Calculated properties

Within r²SCAN + Landauer transport, the fcc Rh (bottom) / fcc Ir (top) interface on (111) planes (the lowest in energy of 3 small samples, listed from the bottom up, strained by up to 0.6%, close-packed rows parallel, with about 50% of the atoms exchanged at random between the two interfacial planes) (remark: this method missed its lab check on sharp joins of pure metals; the mixing is imposed, and needn't be stable; it has moments that may be an artifact) is found to have a resistance-area product of 0.0760 fΩ m², an average electron reflection coefficient, incident from the bottom Rh of 19.4 %, a mean electron reflection probability for incidence from the upper Ir of 7.55 % and an area-normalized Landauer conductance of 1.770 ×10¹⁵ S/m².